Computed values

Crystal & Symmetry & Theory & Volume [Å^3/atom] \\
\hline
Mg2Rh3Sb & Cmmm & DFT-r2SCAN & 15 \\
RuFeLa$_2$As$_2$O$_2$ & No. 115 & DFT-r2SCAN & 18 \\
Li(NH3)BH4 & Pnma & r2SCAN+rVV10 & 9 \\
Pd$_3$Sc$_3$Ge$_2$Si & No. 189 & DFT-r2SCAN & 17 \\
Rb2OsCl4F2 & I4/mmm & r2SCAN+rVV10 & 24 \\
Na4TlCe3S8 & R-3m & DFT-r2SCAN & 24 \\
GaZn$_4$Ag$_2$ & No. 12 & DFT-r2SCAN & 16 \\
AuSc$_2$S & No. 63 & DFT-r2SCAN & 19 \\